DFT results

| crystal | symmetry | system | theory | remark | result |
|---|---|---|---|---|---|
| diamond cubic Si | Fd-3m | Zn on Si's site next to interstitial O, charge 0, C2v symmetry, local vibrational mode: the only one | r²SCAN | - | mode kinetic energy fraction on the defect O 0.78; fraction of the mode's kinetic energy on a Si atom 1.73 Å from the defect's O atom (larger fraction of 2 such atoms) 0.10; mode KE fraction on one Si at 1.73 Å from defect O (lower of 2 values) 0.10; angle between ⟨110⟩ and the displacement of the defect O atom 0 ° |
| IGZO (InGaZnO4) | P2/m | Zn-Si pair (Zn_Ga–Si_Ga), Ga and Zn ordered in rows, charge 0, C1 symmetry, local vibrational mode: the 4th highest of 4 | r²SCAN | - | mode kinetic energy fraction on the defect Si 0.28; fraction of the mode's kinetic energy on one O atom 1.67 Å from the defect Si atom 0.27; fraction of the mode's kinetic energy on one O atom 1.68 Å from the defect Si atom 0.21; fraction of the mode's kinetic energy on one O atom 1.64 Å from the defect Si atom 0.09; fraction of the mode's kinetic energy on one O atom 1.63 Å from the defect Si atom 0.07 |
| CuAu-I ordered InGaAs2 | P-4m2 | vacancy of As next to interstitial H, In and Ga in alternate (001) planes (the real alloy is mostly random), charge 0, Cs symmetry, local vibrational mode: the 3rd highest of 3, a bend or wag of H across its bond to Ga | r²SCAN | the structure may be metastable in r2SCAN | mode kinetic energy fraction on the defect H 0.96; vibration angle of the defect's H atom with respect to the c-axis 34 ° |
| monoclinic zirconium dioxide | P21/c | N-Cl pair (N_O–Cl_O), charge +3, at a 3-fold site of O, C1 symmetry, local vibrational mode: the only one, mainly a stretch of O-N | r²SCAN | - | mode kinetic energy fraction on the defect N 0.55; fraction of the mode's kinetic energy on one O atom 1.38 Å from the defect N atom 0.44 |
| alpha-Al2O3 | R-3c | C on Al's site next to Ca on Al's site, charge 0, C1 symmetry, local vibrational mode: the 2nd highest of 3 | r²SCAN | - | mode kinetic energy fraction on the defect C 0.71; fraction of the mode's kinetic energy on one O atom 1.29 Å from the defect C atom 0.16; fraction of the mode's kinetic energy on one O atom 1.33 Å from the defect C atom 0.07; fraction of the mode's kinetic energy on one O atom 1.25 Å from the defect C atom 0.03; vibration angle of the defect's C atom with respect to the c-axis 89 ° |
| beta-gallium(III) oxide | C2/m | H-Be pair (H_i–Be_Ga), charge +1, at a 4-fold site of Ga, C1 symmetry, local vibrational mode: the highest of 3, mainly a stretch of O-H | r²SCAN | - | mode kinetic energy fraction on the defect H 0.94; fraction of the mode's kinetic energy on one O atom 0.97 Å from the defect H atom 0.06 |
| 4H-SiC | P63mc | interstitial N next to interstitial O, 4H polytype, charge -1, Cs symmetry, local vibrational mode: the 4th highest of 5, mostly of atoms other than the defect's N and O | r²SCAN | may lie within the host's longitudinal optical band | kinetic energy fraction of the mode localized on a C neighbor at 1.42 Å from the defect N 0.75; fraction of the mode's kinetic energy on a nearby Si atom (larger contribution of 2 such atoms) 0.09; normalised kinetic energy distribution (KED) weight of the Si atom contributing less to the mode out of 2 nearby 0.09 |
| monoclinic hafnia | - | Lu-C pair (Lu_Hf–C_O), charge +2, at a 3-fold site of O, C1 symmetry, local vibrational mode: the 2nd highest of 2, mainly a stretch of O-C | r²SCAN | - | mode kinetic energy fraction on the defect C 0.61; fraction of the mode's kinetic energy on one O atom 1.43 Å from the defect C atom 0.28; fraction of the mode's kinetic energy on one O atom 1.37 Å from the defect C atom 0.03 |
| diamond-cubic Ge | Fd-3m | N on Ge's site next to Si on Ge's site, at the measured lattice, charge 0, Cs symmetry, local vibrational mode: the 5th highest of 5 | r²SCAN | - | kinetic energy fraction of the mode localized on a Ge neighbor at 2.42 Å from the defect Si 0.02; angle between ⟨111⟩ and the displacement of the defect Si atom 21 ° |
| HZO (HfZrO4) | Pc | H-C pair (H_i–C_O), polar orthorhombic phase, Hf and Zr in alternate (001) planes, charge +3, at a 3-fold site of O, C1 symmetry, local vibrational mode: the 2nd highest of 5, a bend or wag of H across its bond to C | r²SCAN | the structure may be metastable in r2SCAN | mode kinetic energy fraction on the defect H 0.94; mode kinetic energy fraction on the defect C 0.02; fraction of the mode's kinetic energy on one O atom 1.46 Å from the defect C atom 0.02 |
| α-quartz silicon dioxide | P3221 | C-Al pair (C_Si–Al_Si), charge -1, C1 symmetry, local vibrational mode: the 4th highest of 5, in a phonon gap | r²SCAN | - | fraction of the mode's kinetic energy on one O atom 1.42 Å from the defect C atom 0.26; fraction of the mode's kinetic energy on one O atom 1.41 Å from the defect C atom 0.22; fraction of the mode's kinetic energy on a nearby Si atom (larger contribution of 2 such atoms) 0.16; mode kinetic energy fraction on the defect C 0.13; normalised kinetic energy distribution (KED) weight of the Si atom contributing less to the mode out of 2 nearby 0.13; fraction of the mode's kinetic energy on one O atom 1.32 Å from the defect C atom 0.04 |
| zinc-blende SiGe | F-43m | P on Si's site next to interstitial H, an ordered alloy, charge 0, C3v symmetry, local vibrational mode: the 2nd highest of 2, a bend or wag of H across its bond to P, 2-fold degenerate | r²SCAN | may depend on the cell's size and k-points | mode kinetic energy fraction on the defect H 0.98 |
| zinc-blende gallium(III) arsenide | F-43m | Be-As pair (Be_Ga–As_Ga), charge -1, Cs symmetry, local vibrational mode: the 2nd highest of 3 | r²SCAN | - | mode kinetic energy fraction on the defect Be 0.93; KE(As)/KE(mode) for As at 2.29 Å from defect Be (higher ratio of 2 such atoms) 0.03; fractional contribution to the mode's kinetic energy from the smaller contributor of 2 arsenic atoms 2.29 Å from the defect's beryllium 0.03; angle between ⟨110⟩ and the displacement of the defect Be atom 6 ° |
| wurtzite aluminum nitride | - | N-Hf pair (N_i–Hf_Al), charge -2, Cs symmetry, local vibrational mode: the 3rd highest of 3, mostly of atoms other than the defect's N | r²SCAN | - | fractional contribution to the mode kinetic energy from the greater contributor of 2 nitrogen atoms 2.31 Å from the defect's nitrogen 0.73; fraction of the mode's kinetic energy on a nearby Al atom 0.12; mode kinetic energy fraction on the defect N 0.07; mode KE fraction on an N neighbour at 2.31 Å from the defect N (lower value of 2 such neighbours) 0.03 |
| bixbyite In2O3 | Ia-3 | C on O's site next to C on O's site, charge +4, C1 symmetry, local vibrational mode: the 3rd highest of 6 found about its light atoms | r²SCAN | further local modes may be missing | KE(O)/KE(mode) for O at 1.34 Å from defect C (higher ratio of 2 such atoms) 0.34; fractional contribution to the mode's kinetic energy from the smaller contributor of 2 oxygen atoms 1.34 Å from the defect's carbon 0.31; KE(C)/KE(mode) for the defect C nearest C 0.29; mode KE fraction carried by the defect C closest to O 0.05; angle of the motion from a ⟨111⟩ direction (for the defect's C nearest to C) 18 degrees |
| β-Si3N4 | P63/m | C on N's site next to C on Si's site, charge +1, C1 symmetry, local vibrational mode: the 3rd highest of 4, in a phonon gap | r²SCAN | the structure may be metastable in r2SCAN; less sure, as it changed much in a smaller cell; may lie within the host's longitudinal optical band | mode KE fraction carried by the defect C closest to N 0.29; KE(N)/KE(mode) for N at 1.54 Å from defect C (higher ratio of 2 such atoms) 0.23; fractional contribution to the mode's kinetic energy from the smaller contributor of 2 nitrogen atoms 1.54 Å from the defect's carbon 0.12; fraction of the mode's kinetic energy on one N atom 1.49 Å from the defect C atom 0.05; KE(C)/KE(mode) for the defect C nearest C 0.03; fraction of the mode's kinetic energy on one N atom 1.84 Å from the defect C atom 0.03 |
| cubic yttria | Ia-3 | Si-Al pair (Si_Y–Al_Y), charge -1, C1 symmetry, local vibrational mode: the 2nd highest of 5 found about its light atoms | r²SCAN | the structure may be metastable in r2SCAN | fraction of the mode's kinetic energy on one O atom 1.79 Å from the defect Al atom 0.34; fraction of the mode's kinetic energy on one O atom 1.73 Å from the defect Si atom 0.28; mode kinetic energy fraction on the defect Al 0.14; mode kinetic energy fraction on the defect Si 0.10 |
| wurtzite gallium(III) nitride | - | N self-interstitial (N_i), charge 0, Cs symmetry, local vibrational mode: the 3rd highest of 4, in a phonon gap | r²SCAN | - | mode kinetic energy fraction on the defect N 0.43; modal KE fraction (N neighbor, 1.35 Å from defect N) 0.27; kinetic energy fraction of the mode localized on a Ga neighbor at 1.89 Å from the defect N 0.06; kinetic energy fraction of the mode localized on a Ga neighbor at 1.90 Å from the defect N 0.06; fraction of the mode's kinetic energy on a nearby Ga atom 0.05; vibration angle of the defect's N atom with respect to the c-axis 80 ° |
| rutile titania | P42/mnm | H-H pair (H_i–H_i), charge +2, C1 symmetry, local vibrational mode: the 4th highest of 4, a bend or wag of H across its bond to O | r²SCAN | the perfect host has unstable modes in r2SCAN | mode kinetic energy fraction on the second of the defect's two H atoms 0.93; fraction of the mode's kinetic energy on one O atom 0.98 Å from the defect H atom 0.03; angle of the mode eigenvector to the crystallographic c axis at the second of the defect's two hydrogen atoms 87 ° |
| disilicon dinitride oxide (Si2N2O) | Cmc21 | O-N pair (O_N–N_O), charge 0, C1 symmetry, local vibrational mode: the 2nd highest of 2, in a phonon gap | r²SCAN | may lie within the host's longitudinal optical band | kinetic energy fraction of the mode localized on a Si neighbor at 1.63 Å from the defect N 0.20; kinetic energy fraction of the mode localized on a Si neighbor at 1.59 Å from the defect N 0.19; mode kinetic energy fraction on the defect O 0.14; mode kinetic energy fraction on the defect N 0.09; kinetic energy fraction of the mode localized on a Si neighbor at 1.73 Å from the defect O 0.03 |
| zinc-blende cadmium telluride | - | H-As pair (H_i–As_Te), charge 0, C3v symmetry, local vibrational mode: the 3rd highest of 3, mostly of atoms other than the defect's H, 2-fold degenerate | r²SCAN | - | fraction of the mode's kinetic energy on one As atom 1.53 Å from the defect H atom 0.71; fraction of the mode's kinetic energy on a nearby Cd atom (largest contribution among 3 such atoms) 0.09; fraction of the mode's kinetic energy on a nearby Cd atom (2nd largest contribution among 3 such atoms) 0.09; fractional contribution of a nearby cadmium atom to the kinetic energy of the mode (3rd highest of 3 such contributions) 0.09; mode kinetic energy fraction on the defect H 0.02 |